Crystal; Space group; Case; observed; Functional; Remark; Result
AlB3P2As2; P3m1; +2% biaxial strain in the (0001) plane, other dimensions held; -; WC+SOC; -; density of states within about 0.2 eV of the Fermi level 0.103 states/eV per atom
YTaN2; #194; fixed ScTaN2 cell; -; DFT (LDA); -; density of states within about 0.2 eV of the Fermi level 0.035 states/eV per atom
Zr4PtCu; #65; -; -; DFT (r2SCAN); -; density of states within about 0.2 eV of the Fermi level 0.704 states/eV per atom
Ta2NbC2Si; #107; fixed Ta2VC2Si cell; -; DFT (r2SCAN); -; "density of states within about 0.2 eV of the Fermi level 0.198 states/eV per atom; Drude plasma energy (mean over directions) 3.175 eV; Drude plasma energy (in the basal plane) 3.866 eV; Drude plasma energy (along c) 0.583 eV; resistivity times mean free path, ρλ (mean over directions) 28.24 10⁻¹⁶ Ω m²; resistivity times mean free path, ρλ (in the basal plane) 19.10 10⁻¹⁶ Ω m²"
CoB; Pnma; +0.8% biaxial strain in the (001) plane; -; DFT (PBEsol); -; "density of states within about 0.2 eV of the Fermi level 0.206 states/eV per atom; energy relative to the unstrained cell 1.630 meV/atom; mean in-plane stress, positive in tension 4.146 GPa"
ScZnGa5; #123; -; -; BEEF-vdW; -; density of states within about 0.2 eV of the Fermi level 0.367 states/eV per atom
Ca2Cu2AsSb; #187; (10-10) biaxial strain, ε = -1.2%; -; optB86b-vdW; -; density of states within about 0.2 eV of the Fermi level 0.184 states/eV per atom
BaSi2; P6/mmm; -2% biaxial strain in the (11-20) plane; -; DFT (LDA); -; "density of states within about 0.2 eV of the Fermi level 0.583 states/eV per atom; mean Fermi velocity 5.455 10⁵ m/s"
MgLa3O; Pm-3m; -; -; vdW-DF2; doubtful; density of states within about 0.2 eV of the Fermi level 0.796 states/eV per atom
HfZrSn; #107; -; -; r2SCAN+SOC; -; "density of states within about 0.2 eV of the Fermi level 0.502 states/eV per atom; mean Fermi velocity 3.088 10⁵ m/s"
RhAuCuZn; #47; -; -; hybrid DFT (HSE06); -; "density of states within about 0.2 eV of the Fermi level 0.399 states/eV per atom; mean Fermi velocity 5.412 10⁵ m/s"
W2AuPd3; #25; [001] axis strained uniaxially by +1.6%; -; r2SCAN+D3(BJ)+SOC; -; "density of states within about 0.2 eV of the Fermi level 0.507 states/eV per atom; energy relative to the unstrained cell 3.800 meV/atom; uniaxial stress, positive in tension 4.931 GPa"
Sr2Cu; #140; fixed Sr2Au cell; -; DFT (PBEsol); -; "density of states within about 0.2 eV of the Fermi level 0.849 states/eV per atom; Drude plasma energy (mean over directions) 3.400 eV; Drude plasma energy (in the basal plane) 3.352 eV; Drude plasma energy (along c) 3.496 eV; resistivity times mean free path, ρλ (mean over directions) 18.88 10⁻¹⁶ Ω m²; resistivity times mean free path, ρλ (in the basal plane) 19.49 10⁻¹⁶ Ω m²"
BaNiIn; #187; -; -; DFT (LDA); -; "density of states within about 0.2 eV of the Fermi level 0.839 states/eV per atom; mean Fermi velocity 4.019 10⁵ m/s"
W3Cu2Al3; #156; -; -; vdW-DF; -; density of states within about 0.2 eV of the Fermi level 0.599 states/eV per atom
Lu2AsO2; #139; -; -; DFT (r2SCAN); -; density of states within about 0.2 eV of the Fermi level 0.142 states/eV per atom
platinum; #225; -; plasma energy 5.15 eV (fcc, optical); SCAN+rVV10; -; "density of states within about 0.2 eV of the Fermi level 1.616 states/eV per atom; mean Fermi velocity 4.713 10⁵ m/s; Drude plasma energy (mean over directions) 9.342 eV; resistivity times mean free path, ρλ (mean over directions) 3.447 10⁻¹⁶ Ω m²"
Y2Cu6B; #225; -; -; HSEsol; -; density of states within about 0.2 eV of the Fermi level 0.559 states/eV per atom
Ti4Ru; I4/m; -; -; DFT (r2SCAN); -; density of states within about 0.2 eV of the Fermi level 1.253 states/eV per atom
VMoN; #129; -; -; HISS; -; density of states within about 0.2 eV of the Fermi level 0.341 states/eV per atom
orthorhombic NiGe; Pnma; -1% biaxial strain in the (001) plane; -; rMS-RPBEl; -; density of states within about 0.2 eV of the Fermi level 0.330 states/eV per atom
NbZrMo4; #216; -; -; hybrid DFT (HSE06); -; density of states within about 0.2 eV of the Fermi level 0.450 states/eV per atom
Ca2NiAuN; P4/mmm; -; -; hybrid DFT (HSE06); doubtful: the average over energy may be far from the value at the Fermi level itself, and can even change the other way; density of states within about 0.2 eV of the Fermi level 0.385 states/eV per atom
TiWSi2C4; #156; -; -; r2SCAN+SOC; -; density of states within about 0.2 eV of the Fermi level 0.360 states/eV per atom
Ti2CSb; #194; -; -; TM; -; density of states within about 0.2 eV of the Fermi level 0.654 states/eV per atom
RhCuTe4; #10; [100] axis strained uniaxially by -0.8%; -; r2SCAN+D3(BJ); -; density of states within about 0.2 eV of the Fermi level 0.344 states/eV per atom
MnNiPdSe6; #149; -; -; rev-vdW-DF2; not the ground state; "density of states within about 0.2 eV of the Fermi level 0.452 states/eV per atom; spin polarisation near the Fermi level -7.34 %; largest spin moment on one atom 2.747 μB"
Ta3MoGe2C2; #156; -; -; r2SCAN+SOC; -; density of states within about 0.2 eV of the Fermi level 0.354 states/eV per atom
VMoIrCu; #47; -; -; DFT (r2SCAN); -; "density of states within about 0.2 eV of the Fermi level 0.610 states/eV per atom; mean Fermi velocity 4.559 10⁵ m/s; Drude plasma energy (mean over directions) 5.739 eV; resistivity times mean free path, ρλ (mean over directions) 8.598 10⁻¹⁶ Ω m²"
TaNb2S2Se4; #156; fixed TaPt2S2Se4 cell; -; optB88-vdW; -; density of states within about 0.2 eV of the Fermi level 0.792 states/eV per atom
ScZrRuRh; #99; -; -; hybrid DFT (HSE06); doubtful; "density of states within about 0.2 eV of the Fermi level 0.242 states/eV per atom; mean Fermi velocity 3.309 10⁵ m/s"
HfNi4Au; #216; -; -; OFR2; -; density of states within about 0.2 eV of the Fermi level 0.619 states/eV per atom